First-principles data

Calculations on B on Al's site next to S on N's site in wurtzite AlN (space group P63mc) (charge 0, spin 1/2, about Cs symmetry, nucleus: N with 1 B at 1.60 Å and 3 Al at 1.90 to 1.93 Å, 1.6 Å from the atom with the most spin, mean of 2 alike) with HSE06 (remark: this charge is never the stable one) yield a ¹⁴N principal hyperfine coupling constant (smallest in magnitude) of 13.8 MHz, a ¹⁴N HFC principal value Aii (second largest in magnitude) of 14.1 MHz, a ¹⁴N HFC tensor principal value of greatest magnitude of 18.9 MHz and a core-polarization correction to the ¹⁴N Fermi-contact hyperfine coupling of -0.50 MHz.

Calculations on Li on Ga's site next to Zn on Ga's site in wurtzite GaN (space group P63mc) (charge -1, spin 1, about Cs symmetry, nucleus: N with 3 Ga at 1.91 to 1.92 Å and 1 Zn at 2.03 Å, 5.32 Å from the atom with the most spin) with HSE06 yield a ¹⁴N principal hyperfine coupling constant (smallest in magnitude) of 2.69 MHz, a ¹⁴N HFC principal value Aii (second largest in magnitude) of 2.72 MHz, a ¹⁴N HFC tensor principal value of greatest magnitude of 8.77 MHz and a core-polarization correction to the ¹⁴N Fermi-contact hyperfine coupling of -1.96 MHz.